1. copper dialuminide (CuAl2) (I4/mcm), suspended (101)-oriented film, 0.75 nm in thickness,, 12 atomic planes, both sides ending in Al 0.34 Å above the adjacent Cu plane as cut, ordered O overlayer adsorbed on the upper side at 4.3 atoms nm⁻², current in the [1-1-1] direction at 300 K: RPBE on rescaled r²SCAN geometries (remark: not checked against measurements) ballistic Landauer conductance per unit width at μ − E_F = -0.2 eV 5.20 G₀/nm, ballistic Landauer conductance per unit width at μ − E_F = -0.1 eV 4.78 G₀/nm, ballistic Landauer conductance per unit width at μ − E_F = +0.1 eV 4.64 G₀/nm, ballistic Landauer conductance per unit width at μ − E_F = +0.2 eV 5.56 G₀/nm
2. platinum (Pt) (Fm-3m), suspended (111)-oriented film, 1.13 nm in thickness,, slab of 5 atomic layers, ordered O adlayer (7.5 atoms/nm²) on the top surface, 300 K, transport along [1-21]: RPBE on rescaled PBEsol geometries (remark: not checked against measurements) ballistic Landauer conductance per unit width at μ − E_F = -0.2 eV 19.5 G₀/nm, ballistic Landauer conductance per unit width at μ − E_F = -0.1 eV 19.0 G₀/nm, ballistic Landauer conductance per unit width at μ − E_F = +0.1 eV 15.4 G₀/nm, ballistic Landauer conductance per unit width at μ − E_F = +0.2 eV 14.3 G₀/nm
3. diplatinum silicide (Pt2Si) (I4/mmm), suspended (001)-oriented film, 3.08 nm in thickness,, thickness 21 atomic layers, two Si-terminated surfaces, T = 300 K, I ∥ [010]: PBEsol on rescaled r²SCAN geometries (remark: not checked against measurements) ballistic Landauer conductance per unit width at μ − E_F = -0.2 eV 16.1 G₀/nm, ballistic Landauer conductance per unit width at μ − E_F = -0.1 eV 15.3 G₀/nm, ballistic Landauer conductance per unit width at μ − E_F = +0.1 eV 14.6 G₀/nm, ballistic Landauer conductance per unit width at μ − E_F = +0.2 eV 14.2 G₀/nm
4. OsAl (Pm-3m), suspended (110)-oriented film, 0.85 nm in thickness,, at 300 K, for charge transport in the [001] direction in a slab of 4 atomic planes: PBEsol + non-self-consistent spin-orbit coupling on rescaled r²SCAN geometries (remark: not checked against measurements) ballistic conductance per unit width 11.0 G₀/nm, specific ballistic conductance G_b/A 1.01 ×10¹⁵ S/m², ratio of ballistic conductance per cross-sectional area to that of the bulk 0.829, ratio of electrical conductivity to that of the bulk for a common constant relaxation time 0.614
5. niobium phosphide (NbP) (I41md), suspended (112)-oriented film, 0.66 nm in thickness,, 6-atomic-layer slab with inequivalent surfaces, ordered F overlayer adsorbed on the Nb-terminated top at a coverage of 3.4 atoms nm⁻², current in the [11-1] direction at 300 K: PBEsol + non-self-consistent spin-orbit coupling on rescaled r²SCAN geometries (remark: not checked against measurements; functionals differ widely on its moments) ballistic Landauer conductance per unit width at μ − E_F = -0.2 eV 1.86 G₀/nm, ballistic Landauer conductance per unit width at μ − E_F = -0.1 eV 1.91 G₀/nm, ballistic Landauer conductance per unit width at μ − E_F = +0.1 eV 2.59 G₀/nm, ballistic Landauer conductance per unit width at μ − E_F = +0.2 eV 1.90 G₀/nm
6. rhenium (Re) (P63/mmc), suspended (10-11)-oriented film, 0.42 nm in thickness,, 4-atomic-layer slab, Re termination on both sides, each cut 0.35 Å above the adjacent layer, 300 K, current ∥ [11-2-3]: PBEsol on rescaled r²SCAN geometries (remark: not checked against measurements) ballistic Landauer conductance per unit width at μ − E_F = -0.2 eV 6.73 G₀/nm, ballistic Landauer conductance per unit width at μ − E_F = -0.1 eV 6.58 G₀/nm, ballistic Landauer conductance per unit width at μ − E_F = +0.1 eV 5.79 G₀/nm, ballistic Landauer conductance per unit width at μ − E_F = +0.2 eV 6.52 G₀/nm
7. tantalum carbide (TaC) (Fm-3m), suspended (110)-oriented film, 0.63 nm in thickness,, at 300 K, for charge transport in the [001] direction in a slab of 4 atomic planes: RPBE on rescaled r²SCAN geometries (remark: not checked against measurements) ballistic Landauer conductance per unit width at μ − E_F = -0.2 eV 5.42 G₀/nm, ballistic Landauer conductance per unit width at μ − E_F = -0.1 eV 5.33 G₀/nm, ballistic Landauer conductance per unit width at μ − E_F = +0.1 eV 5.16 G₀/nm, ballistic Landauer conductance per unit width at μ − E_F = +0.2 eV 5.12 G₀/nm
8. NiSi (Pnma), free-standing 1.11 nm thick (001) film, 16 atomic layers, both faces Si-terminated and cut 0.59 Å above the next Ni layer, with 5.9 H atoms/nm² adsorbed in an ordered layer on the top face, 300 K, current along [100]: RPBE on rescaled r²SCAN geometries (remark: not checked against measurements) ballistic Landauer conductance per unit width at μ − E_F = -0.2 eV 5.17 G₀/nm, ballistic Landauer conductance per unit width at μ − E_F = -0.1 eV 5.24 G₀/nm, ballistic Landauer conductance per unit width at μ − E_F = +0.1 eV 5.94 G₀/nm, ballistic Landauer conductance per unit width at μ − E_F = +0.2 eV 6.18 G₀/nm
9. tantalum disilicide (TaSi2) (P6222), suspended (10-11)-oriented film, 1.13 nm in thickness,, 29 atomic layers, symmetric Si termination, as-cut d_12 = 0.67 Å to the subsurface Si layer, T = 300 K, I ∥ [11-2-3]: r²SCAN (remark: not checked against measurements) ballistic Landauer conductance per unit width at μ − E_F = -0.2 eV 4.07 G₀/nm, ballistic Landauer conductance per unit width at μ − E_F = -0.1 eV 3.86 G₀/nm, ballistic Landauer conductance per unit width at μ − E_F = +0.1 eV 3.25 G₀/nm, ballistic Landauer conductance per unit width at μ − E_F = +0.2 eV 2.53 G₀/nm
10. tantalum nitride (TaN) (Fm-3m), suspended (111)-oriented film, 0.64 nm in thickness,, thickness 5 atomic layers, two Ta-terminated surfaces, T = 300 K, I ∥ [10-1]: PBEsol + non-self-consistent spin-orbit coupling on rescaled r²SCAN geometries (remark: not checked against measurements) ballistic conductance per unit width 5.69 G₀/nm, specific ballistic conductance G_b/A 0.699 ×10¹⁵ S/m², ratio of ballistic conductance per cross-sectional area to that of the bulk 0.443, ratio of electrical conductivity to that of the bulk for a common constant relaxation time 0.188
11. molybdenum phosphide (MoP) (P-6m2), suspended (11-20)-oriented film, 0.65 nm in thickness,, slab of 4 atomic layers, ordered Cl adlayer (5.6 atoms/nm²) on the top surface, 300 K, transport along [0001]: RPBE on rescaled r²SCAN geometries (remark: not checked against measurements; functionals differ widely on its moments; the adsorbed atoms are so close that they probably repel and overlap) ballistic conductance per unit width 5.03 G₀/nm, specific ballistic conductance G_b/A 0.599 ×10¹⁵ S/m², ratio of ballistic conductance per cross-sectional area to that of the bulk 0.812, ratio of electrical conductivity to that of the bulk for a common constant relaxation time 0.371, percentage of ballistic conductance from the spin channel that dominates transport 50 %, ballistic conductance ratio G/G_clean (same crystallographic direction) 0.919
12. AuAl2 (Fm-3m), free-standing 0.42 nm thick (110) film, 2 atomic layers, 300 K, current along [001]: RPBE on rescaled r²SCAN geometries (remark: not checked against measurements) ballistic Landauer conductance per unit width at μ − E_F = -0.2 eV 4.03 G₀/nm, ballistic Landauer conductance per unit width at μ − E_F = -0.1 eV 3.78 G₀/nm, ballistic Landauer conductance per unit width at μ − E_F = +0.1 eV 3.97 G₀/nm, ballistic Landauer conductance per unit width at μ − E_F = +0.2 eV 4.17 G₀/nm
13. PtAl (P213), suspended (100)-oriented film, 1.22 nm in thickness,, 10 atomic layers, Al/Pt termination on both surfaces, each cut 0.92 Å above the next Al/Pt layer, ordered O adlayer on the top surface at 4.2 atoms/nm², T = 300 K, transport along the higher-conductance in-plane <100> direction: r²SCAN (remark: not checked against measurements) ballistic Landauer conductance per unit width at μ − E_F = -0.2 eV 4.92 G₀/nm, ballistic Landauer conductance per unit width at μ − E_F = -0.1 eV 4.64 G₀/nm, ballistic Landauer conductance per unit width at μ − E_F = +0.1 eV 3.08 G₀/nm, ballistic Landauer conductance per unit width at μ − E_F = +0.2 eV 3.74 G₀/nm
14. cobalt disilicide (CoSi2) (Fm-3m), suspended (110)-oriented film, 1.13 nm in thickness,, slab of 6 atomic layers, ordered H adlayer (5 atoms/nm²) on the top surface, 300 K, transport along [001]: r²SCAN (remark: not checked against measurements) ballistic Landauer conductance per unit width at μ − E_F = -0.2 eV 5.04 G₀/nm, ballistic Landauer conductance per unit width at μ − E_F = -0.1 eV 5.03 G₀/nm, ballistic Landauer conductance per unit width at μ − E_F = +0.1 eV 6.28 G₀/nm, ballistic Landauer conductance per unit width at μ − E_F = +0.2 eV 6.30 G₀/nm
15. TiSi2 (Fddd), free-standing 1.24 nm thick (111) film, with a the shortest axis and c the longest, 20 atomic layers, both faces Si-terminated and cut 0.28 Å above the next Si layer, with 4.4 H atoms/nm² adsorbed in an ordered layer on the top face, 300 K, current along [10-1]: RPBE on rescaled r²SCAN geometries (remark: not checked against measurements) ballistic Landauer conductance per unit width at μ − E_F = -0.2 eV 6.73 G₀/nm, ballistic Landauer conductance per unit width at μ − E_F = -0.1 eV 5.95 G₀/nm, ballistic Landauer conductance per unit width at μ − E_F = +0.1 eV 5.31 G₀/nm, ballistic Landauer conductance per unit width at μ − E_F = +0.2 eV 5.35 G₀/nm
16. gold (Au) (Fm-3m), suspended (111)-oriented film, 5 nm in thickness,, at 300 K, for charge transport in the [10-1] direction in a slab of 21 atomic planes: r²SCAN (remark: not checked against measurements) ballistic conductance per unit width 57.4 G₀/nm, specific ballistic conductance G_b/A 0.889 ×10¹⁵ S/m², ratio of ballistic conductance per cross-sectional area to that of the bulk 0.985, ratio of electrical conductivity to that of the bulk for a common constant relaxation time 0.945
17. trimolybdenum silicide (Mo3Si) (Pm-3n), suspended (100)-oriented film, 1.41 nm in thickness,, 11-atomic-layer slab, Mo/Si termination on both surfaces, T = 300 K, transport along the higher-conductivity in-plane <100> direction: PBEsol on rescaled r²SCAN geometries (remark: not checked against measurements) ballistic Landauer conductance per unit width at μ − E_F = -0.2 eV 11.1 G₀/nm, ballistic Landauer conductance per unit width at μ − E_F = -0.1 eV 12.6 G₀/nm, ballistic Landauer conductance per unit width at μ − E_F = +0.1 eV 13.0 G₀/nm, ballistic Landauer conductance per unit width at μ − E_F = +0.2 eV 12.9 G₀/nm
18. Cu2Al3 (P-3m1), free-standing 2.99 nm thick (0001) film, 30 atomic layers, both faces Al-terminated and cut 0.95 Å above the next Cu layer, 300 K, current along [1-100]: RPBE on rescaled r²SCAN geometries (remark: not checked against measurements; run without spin, though it may be magnetic) ballistic Landauer conductance per unit width at μ − E_F = -0.2 eV 21.5 G₀/nm, ballistic Landauer conductance per unit width at μ − E_F = -0.1 eV 22.4 G₀/nm, ballistic Landauer conductance per unit width at μ − E_F = +0.1 eV 22.6 G₀/nm, ballistic Landauer conductance per unit width at μ − E_F = +0.2 eV 21.0 G₀/nm
19. nickel monoaluminide (NiAl) (Pm-3m), suspended (110)-oriented film, 5.06 nm in thickness,, at 300 K, for charge transport in the [001] direction in a slab of 25 atomic planes: RPBE on rescaled r²SCAN geometries (remark: not checked against measurements) ballistic Landauer conductance per unit width at μ − E_F = -0.2 eV 60.9 G₀/nm, ballistic Landauer conductance per unit width at μ − E_F = -0.1 eV 60.5 G₀/nm, ballistic Landauer conductance per unit width at μ − E_F = +0.1 eV 57.7 G₀/nm, ballistic Landauer conductance per unit width at μ − E_F = +0.2 eV 56.0 G₀/nm
20. molybdenum disilicide (MoSi2) (I4/mmm), suspended (101)-oriented film, 1.19 nm in thickness,, 12 atomic planes, both sides ending in Si 0.99 Å above the adjacent Mo plane as cut, ordered F overlayer adsorbed on the upper side at 7.4 atoms nm⁻², current in the [010] direction at 300 K: RPBE on rescaled r²SCAN geometries (remark: not checked against measurements) ballistic Landauer conductance per unit width at μ − E_F = -0.2 eV 5.91 G₀/nm, ballistic Landauer conductance per unit width at μ − E_F = -0.1 eV 5.26 G₀/nm, ballistic Landauer conductance per unit width at μ − E_F = +0.1 eV 3.73 G₀/nm, ballistic Landauer conductance per unit width at μ − E_F = +0.2 eV 3.11 G₀/nm
21. NiSi2 (Fm-3m), free-standing 1.24 nm thick (111) film, 12 atomic layers, both faces Si-terminated and cut 0.78 Å above the next Ni layer, with 8 N atoms/nm² adsorbed in an ordered layer on the top face, 300 K, current along [10-1]: RPBE on rescaled r²SCAN geometries (remark: not checked against measurements) ballistic Landauer conductance per unit width at μ − E_F = -0.2 eV 6.05 G₀/nm, ballistic Landauer conductance per unit width at μ − E_F = -0.1 eV 5.88 G₀/nm, ballistic Landauer conductance per unit width at μ − E_F = +0.1 eV 6.70 G₀/nm, ballistic Landauer conductance per unit width at μ − E_F = +0.2 eV 7.47 G₀/nm
22. zirconium trialuminide (Al3Zr) (I4/mmm), suspended (110)-oriented film, 0.71 nm in thickness,, D0₂₃ structure, 5 atomic layers, Al-terminated on both faces, 300 K, current along [1-10]: r²SCAN (remark: not checked against measurements) ballistic Landauer conductance per unit width at μ − E_F = -0.2 eV 5.04 G₀/nm, ballistic Landauer conductance per unit width at μ − E_F = -0.1 eV 4.72 G₀/nm, ballistic Landauer conductance per unit width at μ − E_F = +0.1 eV 3.25 G₀/nm, ballistic Landauer conductance per unit width at μ − E_F = +0.2 eV 2.71 G₀/nm
23. zirconium disilicide (ZrSi2) (Cmcm), suspended (001)-oriented film, 0.55 nm in thickness,, at 300 K, for charge transport in the [1-10] direction in a slab of 3 atomic planes: r²SCAN (remark: not checked against measurements) ballistic conductance per unit width 3.57 G₀/nm, specific ballistic conductance G_b/A 0.503 ×10¹⁵ S/m², ratio of ballistic conductance per cross-sectional area to that of the bulk 2.22, ratio of electrical conductivity to that of the bulk for a common constant relaxation time 2.70
24. tungsten carbide (WC) (P-6m2), suspended (0001)-oriented film, 0.71 nm in thickness,, 5 atomic layers, W-terminated on both sides, ordered H adlayer of 6.8 atoms/nm² on the top surface, T = 300 K, transport along [1-100]: PBEsol on rescaled r²SCAN geometries (remark: not checked against measurements) ballistic conductance per unit width 6.51 G₀/nm, specific ballistic conductance G_b/A 0.713 ×10¹⁵ S/m², ratio of ballistic conductance per cross-sectional area to that of the bulk 2.35, ratio of electrical conductivity to that of the bulk for a common constant relaxation time 1.85, ballistic conductance ratio G/G_clean (same crystallographic direction) 1.14